With RPBE//r2SCAN+rVV10, we obtain for the reaction Al* + F* + Hacac(g) → Al(acac)* + HF(g) at a top Al atom (originally bonded to 5 F) on α-AlF3(01-12) at the pentacoordinated surface site (1.92 nm² cell) (remark: not checked against measurements) a ΔE of ligand uptake of -0.20 eV.

With DD-RSH-CAM, we obtain for a Ta-for-Ge substitution (Ta_Ge) in ordered Ge0.25Si0.75 in P-4m2, No. 115 (an ordered alloy) (remark: this method missed its lab check) a most positive thermodynamically stable charge state of 1 e and a lowest stable defect charge state of -1 e.

With transition-state theory on r2SCAN+rVV10, we obtain for one HF molecule in porous organosilicate glass (SiCOH) with two methyl groups to three Si (modelled as Si27C18O45H54) (at one cell's bottleneck, centred 2.59 Å from the nearest atom of the undisturbed glass, closest contact H to O 2.27 Å) (remark: not checked against measurements; the glass is a bond-switching model; a lower path may be missing; uncertain by an order of magnitude or more; a real film may be far more permeable) a log10 of that cell's dilute-gas permeability in mol/(m s Pa) at 200 °C of -11.2 and a log10 of that cell's dilute-gas permeability in mol/(m s Pa) at 400 °C of -11.7.

With r2SCAN+rVV10, we obtain for initially clean Si(100)-p(2×2) with buckled dimers after adsorption of 1.7 HCl molecules per nm² (1.18 nm² cell) a mean QTAIM (Bader) atomic charge of added Cl bonded to 1 Si of -0.78 e and a mean Cl-Si bond length for added Cl bonded to 1 Si of 2.074 angstrom.

Calculations on the aqueous conversion of [Mn(C3H4N2)(OH)(H2O)4]⁺ (distorted octahedral, sextet, ligand bound by 1 ring N, protonated at ring N) to [Mn(C3H4N2)(OH)(H2O)3]⁺ (trigonal bipyramidal, sextet, ligand bound by 1 ring N, protonated at ring N) (balanced by liquid water; ligand, in any protonation state: imidazole) with r2SCAN-D4/SMD//B3LYP-D4 with no outer waters (remark: not checked against measurements) yield a ΔG° at 25 °C of -4.8 kJ mol⁻¹.

With CCSD(T)//ωB97X-D3(BJ), we obtain for Br atom elimination from YOBr upon gas-phase electron capture to leave the YO⁻ anion (remark: not checked against measurements) a thermochemical threshold Eth(0 K) of 2.65 eV.

With r²SCAN, we obtain for vacancy-compensated Er-doped Pca2₁ ZrO2, Er on 18.8% of cation sites and vacancies on 4.69% of O sites (stress-free, one quasi-random Zr26Er6O61 cell) (remark: the polar phase is strongly distorted; a more distorted form of the stress-free polar phase is lower; linear only in small fields) an average low-frequency dielectric constant at constant strain of 29.0, an ε11^S (static, a = long axis) of 22.8, a static dielectric constant along b at fixed strain of 27.2 and an εcc(0) at fixed strain, c being the polar axis of 37.1.

With PBE0-D3(BJ), we obtain for the gas-phase reaction Rh(C5Me5)(chd) + NH3 → Rh(NH2)(chd) + C5Me5H (chd: 1,3-cyclohexadiene) (remark: not checked against measurements) a reaction enthalpy ΔHr at T = 298 K of 205.4 kJ mol⁻¹ and a ΔS of reaction at T = 298 K and p = 1 bar of 46 J/(mol K).